Simulation summary

- BaAuBi (#194): DFT-HSE06 net magnetization 0.00 μ_B/atom
- NaPt4Bi (#216): DFT-r2SCAN net magnetization 0.00 μ_B/atom
- Y2BeB3 (#191): DFT-r2SCAN net magnetization 0.00 μ_B/atom
- Cr5MnAs2 (P-4m2): DFT-PBE net magnetization 0.09 μ_B/atom
- Pa2GeAs2 (P4/nmm): DFT-PBEsol net magnetization 0.00 μ_B/atom
- Li3AgS2 (I-42d): r²SCANh net magnetization 0.00 μ_B/atom
- CsAuS2 (C2/c): r²SCANh net magnetization 0.00 μ_B/atom
- Ba2Pt9B6 (#191): DFT-r2SCAN net magnetization 0.00 μ_B/atom